Simulation summary

DFT-r2SCAN gives MoScB₂(0 1 0) surface (Amm2) (8.1 Å film) a surface energy γ of 3.24 J/m2.

DFT-HSE06 predicts that substitutional tin on the tantalum site in tantalum monophosphide (I4₁md) (1 in 18) has a theoretical energy separation between the highest filled and lowest empty states of 0.000 eV.

SCAN gives substitutional ruthenium on the hafnium site in scheelite hafnium germanate (25% Ru) a net magnetic moment of the simulation cell (spin only) of 2 μ_B and a maximum local spin moment of 1.541 μ_B.

PET-OMat-S (machine-learned potential) gives Pb substituting for Al (site 1 of 2) in InGa5Al2As8 (R3m) (1 in 6) a substitution energy of 1.67 eV.

PBEsol+DMFT gives CrRbS₂O₈ (P3̄) a maximum dynamically screened moment of a d shell in the paramagnetic state of 2.944 μ_B and a largest instantaneous d-shell moment m_inst of 3.076 μ_B.

SevenNet-0 (machine-learned potential) gives RuSr₃O₅ (Immm) a formation enthalpy of -2.23 eV per atom.

DFT-HSE06 predicts that Al₂PrSi₂ (P3̄m1) has a theoretical electronic band gap of 0.00 eV.

DFT-r2SCAN gives rubidium bisulfide(112̄0) surface (R3m) (10.3 Å film) an electron affinity χ of 1.28 eV.